Computed values

Calculations on an O atom (bonded to 2 Ga and 1 Zn; 3.25 Å from the defect) at an O vacancy (charge 0; the missing O was bonded to 1 Ga and 2 Zn; nearest metals Ga at 1.4 Å, Zn at 1.5 Å, Zn at 1.8 Å, Ga at 3.3 Å and Ga at 3.4 Å) in amorphous Ga-Zn oxide (Ga:Zn = 1:1) with r²SCAN (remark: not checked against measurements; a learned potential made the glass; with the core hole its sign may differ) yield an initial-state O 1s binding-energy shift (relative to its element's mean in the defect-free film) of 0.07 eV and an initial-state O 1s binding-energy shift (relative to the same atom without the defect) of 0.08 eV. With PBEsol on HSE06 geometries, we obtain for a pair made of an indium-site vacancy and phosphorus-site oxygen in ZB InP (charge -1, spin 1/2, about Cs symmetry, nucleus: P with 3 In at 2.55 Å, with the most spin) a net spin on the atom (in its Voronoi cell) of 0.575 electrons.